Formula & Symmetry & System & Functional & Remark & Substitution energy [eV] \\
\hline
Cs2HfBrI5 & I4mm & Cl substituting for Br, 1 in 4 & HSE06 & doubtful: it includes the strain energy of another functional's geometry & -0.4 \\
Ca4AuBi3 & P4/mmm, #123 & Hg substituting for Au, 1 in 4 & PBEsol & - & 0.2 \\
Mg3Y3Ir2Al & P31m & Co substituting for Ir, 1 in 6 & r²SCAN & - & 2.3 \\
BiTaO4 & Pnc2 & Sb substituting for Bi, 1 in 4 & HSE06 & - & 0.3 \\
CaAl2Si2 & P63/mmc, #194 & Ge substituting for Si, 1 in 12 & r²SCAN+SOC & - & -0.3 \\
TiCu2Al & Fm-3m & Nb substituting for Ti, 1 in 8 & PBEsol & - & 0.9 \\
Y2HfO5 & C2/c & In substituting for Hf, 1 in 4 & PBEsol & - & 7.9 \\
Ba5CrN5 & C2/m, #12 & Si substituting for N (site 1 of 3), 1 in 20 & WC & doubtful: it includes the strain energy of another functional's geometry & 3.0 \\
HfTi2Te6 & - & vanadium substituting for Ti in a sheet, 1 in 8 & r²SCAN & doubtful & 1.1 \\
rock-salt tantalum carbide & Fm-3m, #225 & Fe substituting for Ta, 1 in 16 & r²SCAN & doubtful & 3.1 \\
Ag2Al2STe3 & C2, #5 & As substituting for S, 1 in 4 & HSE06 & - & 2.0 \\
Zr5ZnSn3 & P63/mcm & Au substituting for Zn, 1 in 4 & PBEsol & - & -0.1 \\
KNaNb2O6 & Pm & N substituting for O (site 1 of 6), 1 in 24 & PBEsol & - & 5.2 \\
Ti2Pd2InGa & P-6m2, #187 & Mg substituting for Ti, 1 in 12 & SevenNet-l3i5 (machine-learned potential) & - & 0.2 \\
Nb3Te4 & P63/m & Cl substituting for Te (6-fold site), 1 in 16 & PBEsol & doubtful & 0.0 \\
Pd4CuIn & C2/m, #12 & Li substituting for Pd (next to 2 Cu, 3 In and 7 Pd), 1 in 24 & optB88-vdW & doubtful: it includes the strain energy of another functional's geometry & -0.7 \\
Sr3CaAl8 & R3m, #160 & Ba substituting for Sr (next to 12 Al, 3 Ca and 1 Sr), 1 in 12 & HSE06 & doubtful & 0.2 \\
MgO2 & Pa-3 & B substituting for O, 1 in 32 & PBEsol & - & 3.5 \\
ScPd2Cu & P4/mmm & Zn substituting for Cu, 1 in 8 & PBEsol & - & 0.2 \\
NiBiTe & P3m1, #156 & P substituting for Bi, 1 in 9 & r²SCAN & - & 0.2 \\
Ti2NbMo3N6 & R3 & C substituting for N (site 1 of 2), 1 in 24 & r²SCAN+SOC & doubtful: it includes the strain energy of another functional's geometry & 1.4 \\
B2 PdAl & Pm-3m, #221 & Ni substituting for Pd, 1 in 16 & r²SCAN+rVV10 & - & 0.6 \\
Sr2RuGa6 & P-3 & Zn substituting for Ga, 1 in 18 & r²SCAN & - & 0.4 \\
La2Pd4AgSb3 & C222, #21 & Bi substituting for Sb (5-fold site), 1 in 9 & PET-MAD-S 1.6 (machine-learned potential) & - & 0.8 \\